Formula, Space group, Case, Functional, Result
CoNi3, P-6m2, -, GGA-PBEsol, lattice parameter a 2.450 Å; lattice constant c 8.001 Å; density ρ 9.381 g cm⁻³; average nearest-neighbor distance 2.437 Å; min. internuclear distance 2.433 Å
Na3Sr3P2Sb, P31m, "carbon substituting for phosphorus, site fraction 1/6", r²SCAN, lattice parameter a 7.766 Å; lattice constant c 4.670 Å; average nearest-neighbor distance at the 9-coordinate dopant site 3.163 Å; relative change in volume per atom -0.835 %